{"formula": "tetragonal MgSc₂Pt₂", "sg": "P4/mbm, No. 127", "case": "(100)-oriented surface, thickness t = 14.9 Å", "xc": "PBEsol", "work function [eV]": 3.59}
{"formula": "Mg₂LaSnGe", "case": "(100) film, thickness ~9 Å, Cd replacing the outermost Mg atoms", "xc": "PBEsol", "work function [eV]": 3.33}
{"formula": "trigonal RuIr₂Co₂", "sg": "P3̄m1, No. 164", "case": "(101̄0)-oriented surface, thickness t = 6.9 Å", "xc": "PBEsol", "work function [eV]": 4.83}
{"formula": "HfFe6Sn6", "sg": "P6/mmm", "case": "(10-11) surface, 12.2 Å film", "xc": "PBEsol", "remark": "not the ground state", "work function [eV]": 4.44}